DFT results

SiGe (F-43m) with Mn replacing 1.56% of the Ge atoms (3.7×10²⁰ cm⁻³), chemically ordered alloy, periodic neutral impurities, r2SCAN lattice of the undoped host, spin-orbit coupling neglected | LAK on r2SCAN geometries (remark: not checked against measurements; its carriers are neither clearly free nor bound) | L-valley energy relative to the conduction band minimum in the undoped host 0.451 eV | doping-induced change in the conduction valley offset EL − Ec 0.018 eV
F-43m GaSb with [Si_Ga] = 1.1×10²¹ cm⁻³ (6.25% of Ga sites), neutral dopants in a periodic supercell, lattice constants fixed at the undoped r2SCAN+rVV10 values, without SOC | DFT-r2SCAN (remark: not checked against measurements) | L-valley energy relative to the conduction band minimum in the undoped host 0.195 eV | doping-induced change in the conduction valley offset EL − Ec 0.039 eV | conduction valley offset ΔEΔ from the band edge at k/kX = 0.81 in the undoped crystal 0.559 eV | Δ(E_valley − Ec), doped minus undoped, for the CB valley at 0.81 of Γ→X 0.046 eV
GaAs (F-43m) with Sn replacing 3.12% of the As atoms (6.9×10²⁰ cm⁻³), periodic dopants in the neutral charge state, lattice vectors of the r2SCAN-relaxed undoped host, spin-orbit effects omitted | DFT-r2SCAN (remark: not checked against measurements) | L-valley energy relative to the conduction band minimum in the undoped host 0.409 eV | doping-induced change in the conduction valley offset EL − Ec -0.010 eV
AlSb (F-43m) with Mg replacing 3.12% of the Al atoms (5.4×10²⁰ cm⁻³), neutral dopants in a periodic supercell, lattice constants fixed at the undoped r2SCAN+rVV10 values, without SOC | DFT-r2SCAN (remark: not checked against measurements) | L-valley energy relative to the conduction band minimum in the undoped host 0.229 eV | doping-induced change in the conduction valley offset EL − Ec 0.001 eV | Γ-valley offset from the conduction band edge in the undoped material 0.626 eV | change in Γ-valley energy upon doping, measured from the conduction band edge 0.031 eV
GaP (F-43m) with Cd replacing 3.12% of the Ga atoms (7.7×10²⁰ cm⁻³), periodic dopants in the neutral charge state, lattice vectors of the r2SCAN-relaxed undoped host, spin-orbit effects omitted | LAK on r2SCAN geometries (remark: not checked against measurements) | L-valley energy relative to the conduction band minimum in the undoped host 0.230 eV | doping-induced change in the conduction valley offset EL − Ec -0.016 eV | Γ-valley offset from the conduction band edge in the undoped material 0.665 eV | change in Γ-valley energy upon doping, measured from the conduction band edge 0.023 eV
ZnTe (F-43m) with Li replacing 3.12% of the Zn atoms (5.6×10²⁰ cm⁻³), neutral dopants in a periodic supercell, lattice constants fixed at the undoped r2SCAN+rVV10 values, without SOC | DFT-r2SCAN (remark: not checked against measurements) | L-valley energy relative to the conduction band minimum in the undoped host 0.355 eV | doping-induced change in the conduction valley offset EL − Ec -0.007 eV